- Ru in Fm-3m, No. 225: LDA (VWN) density of electronic states g(E) within roughly 0.2 eV on either side of the Fermi level 1.099 states/eV per atom, average Fermi velocity 6.702 10⁵ m/s
- Pb2SnS2Se in I4mm, No. 107, +1.5% uniaxial deformation along [100]: r2SCAN+rVV10 V/N 26.7 Å³/atom
- bcc Sb: DFT-PBE density of electronic states g(E) within roughly 0.2 eV on either side of the Fermi level 0.635 states/eV per atom, average Fermi velocity 14.07 10⁵ m/s, energy difference ΔE with respect to the R-3m phase 234.2 meV atom⁻¹
- CaSeO4 in Cmcm, on the lattice of CaSO4: DFT-r2SCAN average nearest-neighbor distance 1.739 angstrom, average Se-site bond length (4 nearest neighbors) 1.634 angstrom
- LiScSTe in Pmm2, -3% biaxial strain in the (001) plane: BLYP strain energy 16.21 meV atom⁻¹, ⟨σ∥⟩ (tension positive) -3.750 GPa
- Al4P3As in Amm2, No. 38, in the Ga4P3As lattice: DFT-PBEsol Debye temperature from elastic constants 482.9 K
- YBi2 in Cmce: rSCAN calculated bandgap 0.00 eV
- TiGeSiO6 in P2, No. 3: DFT-r2SCAN directionally averaged hole effective mass (harmonic mean) 2.547 m_e